formula, system, theory, remark, log10 of the rate per empty site in s⁻¹ for gas-phase reactant at 1 Torr crossing the barrier at 25 °C, log10 of the rate per empty site in s⁻¹ for gas-phase reactant at 1 Torr crossing the barrier at 250 °C, log10 of the rate per empty site in s⁻¹ for gas-phase reactant at 1 Torr crossing the barrier at 600 °C, "log10 of the rate coefficient in s⁻¹ for crossing the activation barrier from the adsorbed state, 25 °C", "log10 of the rate coefficient in s⁻¹ for crossing the activation barrier from the adsorbed state, 250 °C"
"Si(100)-(2×1), with one H on each dimer atom", "etch step Cl2(g) → Cl (on its neighbour Si) + Cl (on the site's own Si), with the surface's Si-Si (the named bond) parted (the first reaction of Cl2 near the Si-Si dimer bond of (*Si)2(*SiH)SiH), 1.18 nm² cell", transition-state theory on HSE06-D3(BJ)//r2SCAN+rVV10 with a CCSD(T) cluster correction, r2SCAN+rVV10 missed its lab check on barriers; another bond may react more easily, -6.9, -2.7, -0.3, -0.4, 5.0